Relaxed structures from a DFT study of a vacancy of Se beside a vacancy of Se across the layer in free-standing monolayer 2H-WSe2

They can include metastable forms and reference structures, such as a clean host or a free molecule. Learned potentials proposed many of the starting structures, and made any amorphous part.

A slab (Se70W36, charge +1, net moment 1 μB), relaxed in HSE06:
106
Lattice="19.7233 0 0 -9.8616 17.0809 0 0 0 19" pbc="T T F"
Se 3.141 1.916 7.845
Se 6.535 1.903 7.837
Se 9.863 1.901 7.847
Se 13.192 1.906 7.848
Se 1.586 4.614 7.846
Se 4.905 4.729 7.831
Se 8.21 4.744 7.838
Se 11.518 4.741 7.843
Se 14.814 4.728 7.844
Se -3.27 7.552 7.842
Se -0.004 7.551 7.836
Se 3.269 7.556 7.836
Se 6.571 7.588 7.838
Se 9.862 7.591 7.843
Se 13.155 7.588 7.845
Se -4.938 10.434 7.846
Se -1.647 10.427 7.844
Se 1.648 10.426 7.842
Se 4.935 10.437 7.845
Se 11.506 10.448 7.844
Se 8.218 10.452 7.843
Se -6.604 13.321 7.842
Se -3.299 13.292 7.844
Se 0 13.285 7.844
Se 3.301 13.297 7.847
Se 6.604 13.321 7.846
Se 9.859 13.31 7.845
Se -4.97 16.149 7.84
Se -1.655 16.143 7.842
Se 1.661 16.142 7.846
Se 16.58 1.917 7.854
Se -1.59 4.616 7.853
Se -8.304 16.246 7.852
Se 4.969 16.153 7.854
Se 8.304 16.248 7.854
W 3.234 0.036 9.499
W 6.544 0.008 9.498
W 9.864 -0.001 9.503
W 13.175 0.013 9.509
W 16.496 0.038 9.51
W 0.001 0.277 9.505
W -1.401 2.708 9.505
W 1.397 2.706 9.498
W 4.871 2.845 9.495
W 8.198 2.849 9.498
W 11.524 2.846 9.505
W 14.856 2.844 9.509
W 0.002 5.637 9.499
W 3.26 5.646 9.494
W 16.461 5.645 9.505
W 6.554 5.684 9.496
W 9.863 5.687 9.502
W 13.165 5.687 9.506
W -4.916 8.522 9.504
W -1.635 8.514 9.5
W 1.631 8.512 9.497
W 4.92 8.521 9.497
W 8.215 8.546 9.501
W 11.506 8.543 9.504
W -6.58 11.411 9.504
W -3.294 11.386 9.501
W 0.002 11.377 9.5
W 3.292 11.39 9.502
W 6.58 11.408 9.505
W 9.862 11.4 9.506
W -4.952 14.25 9.501
W -1.649 14.243 9.501
W 1.648 14.24 9.504
W 4.955 14.248 9.508
W -8.249 14.285 9.505
W 8.248 14.29 9.508
Se 3.144 1.919 11.15
Se 1.59 4.616 11.147
Se 6.532 1.905 11.156
Se 9.858 1.901 11.157
Se 13.19 1.908 11.168
Se 16.583 1.919 11.162
Se -1.586 4.619 11.153
Se 4.904 4.729 11.158
Se 8.206 4.744 11.159
Se 11.514 4.742 11.166
Se 14.815 4.731 11.169
Se -3.267 7.554 11.164
Se -0.001 7.551 11.161
Se 3.269 7.553 11.156
Se 6.568 7.585 11.158
Se 9.859 7.59 11.162
Se 13.155 7.589 11.165
Se -4.936 10.435 11.16
Se -1.646 10.426 11.157
Se 1.647 10.423 11.157
Se 4.933 10.432 11.157
Se 8.217 10.448 11.165
Se 11.508 10.448 11.165
Se -6.601 13.322 11.165
Se -3.298 13.292 11.158
Se -0.002 13.283 11.159
Se 3.298 13.293 11.163
Se 6.604 13.318 11.168
Se 9.862 13.309 11.168
Se -1.658 16.144 11.159
Se 1.656 16.14 11.164
Se -8.3 16.248 11.155
Se -4.968 16.151 11.158
Se 4.969 16.152 11.164
Se 8.307 16.249 11.161
